DFT results

RhNi [No. 123] was studied in hybrid DFT (HSE06), where its calculated band gap equals 0.0 eV. wurtzite cadmium(II) selenide [No. 186] (-2.25% uniaxial strain parallel to [112̄0]) was studied in WC, where its calculated band gap equals 0.6 eV. When unstrained CdSe (hexagonal, P63mc) is measured, the band gap is 1.74 eV.